Calculated properties

* antifluorite Be2C: PBEsol hole effective mass m_h* harmonically averaged over directions 0.295 m0, polycrystalline shear modulus in the Voigt-Reuss-Hill approximation 236.9 GPa, Young's modulus E in the Hill approximation 513.7 GPa, elastic stiffness coefficient c11 580.5 GPa, elastic stiffness coefficient c12 18.44 GPa, elastic stiffness coefficient c44 211.4 GPa [experimental value: Young's modulus = 340 GPa (ceramic, sintered)]
* ScSe2 (P-1), sheet, 1 layer: r²SCAN (remark: doubtful) hole effective mass m_h* harmonically averaged over directions 0.877 m0
* Rb2AsOF5 (I4mm, no. 107): PBEsol+D3(BJ) (remark: doubtful) hole effective mass m_h* harmonically averaged over directions 4.648 m0
* KC2N5H4O6 (P1, no. 1), isolated sheet, 2 monolayers: r²SCAN+rVV10 hole effective mass m_h* harmonically averaged over directions 2.254 m0
* MgHgPbSiP4 (I-4, no. 82): PBEsol hole effective mass m_h* harmonically averaged over directions 0.220 m0, polycrystalline shear modulus in the Voigt-Reuss-Hill approximation 28.68 GPa, Young's modulus E in the Hill approximation 75.14 GPa, elastic stiffness coefficient c11 89.49 GPa, elastic stiffness coefficient c12 52.97 GPa, elastic stiffness coefficient c13 53.74 GPa
* YPSe4 (P-1, no. 2), isolated sheet, 1-layer: rVV10 hole effective mass m_h* harmonically averaged over directions 1.048 m0
* Cd2ZnSeTe2 (Cmc21, no. 36): PBEsol hole effective mass m_h* harmonically averaged over directions 0.175 m0, polycrystalline shear modulus in the Voigt-Reuss-Hill approximation 16.99 GPa, Young's modulus E in the Hill approximation 45.54 GPa, isotropic Poisson ratio (VRH) 0.340, longitudinal wave velocity of the polycrystalline aggregate 3.477 km/s
* Sr6N2BiSb (Fm-3m, no. 225): LDA (remark: doubtful: the gap is so narrow that the bands may be inverted) hole effective mass m_h* harmonically averaged over directions 0.141 m0
* Ba4SiCl4 (C2/m): r²SCAN (remark: doubtful) hole effective mass m_h* harmonically averaged over directions 0.947 m0
* RbKSb2S4 (C2, no. 5): r²SCAN+D3(BJ) hole effective mass m_h* harmonically averaged over directions 0.972 m0
* Sc2NbVO8 (Amm2): r²SCAN (remark: doubtful) hole effective mass m_h* harmonically averaged over directions 2.262 m0
* Fr3K2AgP2 (R-3m, no. 166): PBEsol hole effective mass m_h* harmonically averaged over directions 1.003 m0, polycrystalline shear modulus in the Voigt-Reuss-Hill approximation 8.71 GPa, Young's modulus E in the Hill approximation 22.72 GPa, elastic stiffness coefficient c11 32.23 GPa, elastic stiffness coefficient c12 13.62 GPa, elastic stiffness coefficient c13 9.99 GPa
* MgHgZn2Te2Se2 (P1, no. 1): LDA hole effective mass m_h* harmonically averaged over directions 0.176 m0, enthalpy of mixing ΔH_mix from the I-4 end members MgHgZn2Te4 and MgHgZn2Se4 8.984 meV atom⁻¹
* TiP2S6 (R3, no. 146): rVV10 hole effective mass m_h* harmonically averaged over directions 1.220 m0, polycrystalline shear modulus in the Voigt-Reuss-Hill approximation 14.65 GPa, Young's modulus E in the Hill approximation 36.28 GPa, elastic stiffness coefficient c11 70.20 GPa, elastic stiffness coefficient c12 20.83 GPa
* Ir4P3N5 (P1): TPSS (remark: doubtful) hole effective mass m_h* harmonically averaged over directions 0.431 m0
* Mn2GeBr6 (C2/m, no. 12), isolated sheet, 2 monolayers: vdW-DF-C09 hole effective mass m_h* harmonically averaged over directions 0.854 m0, maximum spin magnetic moment on a single atom 4.481 μB
* Cs2RbI3Br6 (C2/m, no. 12): PBEsol+D3(BJ) (remark: doubtful) hole effective mass m_h* harmonically averaged over directions 1.365 m0
* Mg8N4HF3 (R-3m, no. 166): optB88-vdW (remark: doubtful) hole effective mass m_h* harmonically averaged over directions 0.856 m0
* KIrS2 (P-3m1): r²SCAN hole effective mass m_h* harmonically averaged over directions 0.956 m0
* ZnHgSe2 (Cm, no. 8): r²SCAN hole effective mass m_h* harmonically averaged over directions 0.109 m0
* Sr4PSbCl2 (P2/m, no. 10): r²SCAN (remark: doubtful) hole effective mass m_h* harmonically averaged over directions 0.596 m0
* In2Ga2AlN5 (C2): r²SCAN hole effective mass m_h* harmonically averaged over directions 0.376 m0
* Li4Cd2Si2SeS5Te2 (P1, no. 1): PBEsol hole effective mass m_h* harmonically averaged over directions 0.930 m0, enthalpy of mixing ΔH_mix from the Cm end members Li2CdSiSe3Te and Li2CdSiS3Te -0.868 meV atom⁻¹
* Cs3RbSc4S8 (R3m, no. 160): WC (remark: doubtful) hole effective mass m_h* harmonically averaged over directions 0.562 m0